DFT results

According to r²SCAN+rVV10, F2 O1 Ru1 (space group Pca21) has a pressure derivative of the band gap of -10.7 meV/GPa, a calculated dE_g/d ln V of 0.63 eV, a calculated dE_g^dir/d ln V of 0.52 eV, a volume scaling exponent of the magnetic moment of 0.31 and a bulk modulus B of 58.7 GPa. At the r²SCAN+rVV10 level, Ba1 Mg2 Se3 (space group Immm) shows a pressure derivative of the band gap of -45.0 meV/GPa, a calculated dE_g/d ln V of 2.26 eV, a calculated dE_g^dir/d ln V of 2.17 eV and a bulk modulus B of 50.2 GPa. At the r²SCAN+rVV10 level, Cu1 P1 Se3 (space group C2/m) shows a pressure derivative of the band gap of -85.9 meV/GPa, a calculated dE_g/d ln V of 1.88 eV, a calculated dE_g^dir/d ln V of 1.79 eV, a volume scaling exponent of the magnetic moment of 0.77 and a bulk modulus B of 21.8 GPa. In the lab, Ge1 O2 (rutile type, P42/mnm) shows a bulk modulus of 250 GPa. At the DFT (r2SCAN) level, Ge1 O2 (space group I-4m2) shows a pressure derivative of the band gap of 34.2 meV/GPa, a calculated dE_g/d ln V of -0.92 eV, a calculated dE_g^dir/d ln V of -0.92 eV and a bulk modulus B of 27.0 GPa. At the r²SCAN+U level, Ba1 Co4 O12 Sr3 (space group P1) shows a pressure derivative of the band gap of -14.1 meV/GPa, a calculated dE_g/d ln V of 1.22 eV, a calculated dE_g^dir/d ln V of 1.19 eV, a volume scaling exponent of the magnetic moment of 0.62 and a bulk modulus B of 86.8 GPa. At the DFT (r2SCAN) level, La2(SeO3)3 (space group Pnma) shows a pressure derivative of the band gap of -3.9 meV/GPa, a calculated dE_g/d ln V of 0.24 eV, a calculated dE_g^dir/d ln V of 0.38 eV and a bulk modulus B of 61.1 GPa. According to DFT (r2SCAN), Ge1 Li4 O4 (space group Cmcm) has a pressure derivative of the band gap of 48.4 meV/GPa, a calculated dE_g/d ln V of -4.39 eV, a calculated dE_g^dir/d ln V of -4.39 eV and a bulk modulus B of 90.6 GPa. At the r²SCAN+rVV10 level, Ba2 Cu2 S1 Te2 (space group C2/m) shows a pressure derivative of the band gap of -21.9 meV/GPa, a calculated dE_g/d ln V of 1.02 eV, a calculated dE_g^dir/d ln V of 0.68 eV and a bulk modulus B of 46.3 GPa. According to DFT (r2SCAN), O9 Rb2 Si3 Sn1 (space group P63/m) has a pressure derivative of the band gap of 84.3 meV/GPa, a calculated dE_g/d ln V of -6.67 eV, a calculated dE_g^dir/d ln V of -5.93 eV and a bulk modulus B of 79.1 GPa. At the r²SCAN+rVV10 level, Bi7 La2 O14 (space group P1) shows a pressure derivative of the band gap of -13.2 meV/GPa, a calculated dE_g/d ln V of 0.52 eV, a calculated dE_g^dir/d ln V of 0.83 eV and a bulk modulus B of 39.6 GPa. According to DFT (r2SCAN), Ag1 Au1 Ba4 O6 (space group Cmcm) has a pressure derivative of the band gap of -18.0 meV/GPa, a calculated dE_g/d ln V of 1.36 eV, a calculated dE_g^dir/d ln V of 1.28 eV and a bulk modulus B of 75.4 GPa. According to DFT (r2SCAN), F3 K1 O1 Te1 (space group P42/n) has a pressure derivative of the band gap of -32.8 meV/GPa, a calculated dE_g/d ln V of 0.84 eV, a calculated dE_g^dir/d ln V of 0.69 eV and a bulk modulus B of 25.4 GPa.